Computed values

P6/mmm TaB2(0001) on P63mc AlN(0001)B, fit 2
functional: r2SCAN+rVV10 with HSE06 band edges
remark: this method failed a lab check: a barrier's change between two metals on one substrate
electron barrier height: 2.93 eV
hole barrier height: 2.71 eV

P21/m ZrTe3(001) on Fm-3m NaCl(100)
functional: r2SCAN+rVV10 with HSE06 band edges
remark: this method failed a lab check: a barrier's change between two metals on one substrate
electron barrier height: 4.11 eV
hole barrier height: 2.57 eV

ZnTe (110) [F-43m] with an Al (111) [Fm-3m] overlayer
functional: r2SCAN+rVV10 with HSE06 band edges
remark: this method failed a lab check: a barrier's change between two metals on one substrate
electron barrier height: 1.12 eV
hole barrier height: 0.917 eV

I4/mmm In(001) on I41/a CaWO4(001)
functional: r2SCAN+rVV10 with HSE06 band edges
remark: this method failed a lab check: a barrier's change between two metals on one substrate
electron barrier height: 0.797 eV
hole barrier height: 4.78 eV

MgI2 (0001) [P-3m1] with a PtTe (0001) [R-3m] overlayer
functional: r2SCAN+rVV10 with HSE06 band edges
remark: this method failed a lab check: a barrier's change between two metals on one substrate
electron barrier height: 2.03 eV
hole barrier height: 2.10 eV

SnO2 (110) [P42/mnm] with a TiSi2 (111) [Fddd] overlayer
functional: r2SCAN+rVV10 with HSE06 band edges
remark: this method failed a lab check: a barrier's change between two metals on one substrate
electron barrier height: -0.253 eV
hole barrier height: 3.11 eV

Pnma PtSi(100) on P63mc AlN(0001)A, fit 2
functional: r2SCAN+rVV10 with HSE06 band edges
remark: this method failed a lab check: a barrier's change between two metals on one substrate
electron barrier height: 2.42 eV
hole barrier height: 3.23 eV

CaO (100) [Fm-3m] with a HoRh (100) [Pm-3m] overlayer, coincidence cell 2
functional: r2SCAN+rVV10 with HSE06 band edges
remark: this method failed a lab check: a barrier's change between two metals on one substrate; 4f levels left out
electron barrier height: 1.82 eV
hole barrier height: 3.49 eV

GaAs (110)–Ti5Si3 interface
functional: r2SCAN with HSE06 band edges
remark: this method failed a lab check: a barrier's change between two contacts on one III–V crystal; this method failed a lab check: a barrier's change between two nitrides or other such compounds on Si or Ge
electron barrier height: 0.384 eV
hole barrier height: 0.841 eV

ZnS (110) [F-43m] with a Co2MnSi (110) [Fm-3m] overlayer
functional: r2SCAN+rVV10 with HSE06 band edges
remark: this method failed a lab check: a barrier's change between two metals on one substrate
electron barrier height: 0.475 eV
hole barrier height: 2.93 eV

I4/mmm Gd2BiO2(101) on Pmc21 AlGaN2(100) [wurtzite (11-20)]
functional: r2SCAN+rVV10 with HSE06 band edges
remark: this method failed a lab check: a barrier's change between two metals on one substrate; 4f levels left out
electron barrier height: 1.21 eV
hole barrier height: 3.18 eV

GaN (0001)A [P63mc] with a Nb2AlC (0001) [P63/mmc] overlayer, coincidence cell 2
functional: r2SCAN+rVV10 with HSE06 band edges
remark: this method failed a lab check: a barrier's change between two metals on one substrate
electron barrier height: 1.17 eV
hole barrier height: 2.03 eV